We ran r²SCAN on MgBeSn2As4 (space group I-4) and found that its net magnetic moment μ is 0.0 Bohr magnetons per atom. We ran r2SCAN+U+rVV10 on In3CrO6 (space group R-3, no. 148) (remark: the magnetic order is undecided) and found that its net magnetic moment μ is 0.0 Bohr magnetons per atom. We ran r²SCAN on CaAg9Al2 (space group I4_1/amd, no. 141) and found that its net magnetic moment μ is 0.0 Bohr magnetons per atom. We ran HSE06 on KAlTe2 (space group I4/mcm) and found that its net magnetic moment μ is 0.0 Bohr magnetons per atom. When Pr2CuGa3 (space group P3m1, no. 156) is calculated with r²SCAN (remark: 4f moments left out), the net magnetic moment μ is 0.0 Bohr magnetons per atom. When Cu2TiS4 (space group Imma, no. 74) is calculated with r²SCAN, the net magnetic moment μ is 0.0 Bohr magnetons per atom. When Ag2CdSnTe4 (space group I-4) is calculated with HSE06, the net magnetic moment μ is 0.0 Bohr magnetons per atom. When ScSbTe3 (space group R3m, no. 160) is calculated with r2SCAN+rVV10, the net magnetic moment μ is 0.0 Bohr magnetons per atom. We ran r²SCAN on NaTbSe2 (space group R-3m, no. 166) (remark: 4f moments left out) and found that its net magnetic moment μ is 0.0 Bohr magnetons per atom. When V2Os3Al (space group P4/mmm, no. 123) is calculated with r²SCAN, the net magnetic moment μ is 0.0 Bohr magnetons per atom. When Sc2RhGa (space group Fm-3m, no. 225) is calculated with r²SCAN, the net magnetic moment μ is 0.0 Bohr magnetons per atom. When Mg3Al4Mo(HPO4)4(PO4)4·8H2O (space group P1, no. 1) is calculated with PBE0 (remark: the magnetic order is undecided), the net magnetic moment μ is 0.0 Bohr magnetons per atom.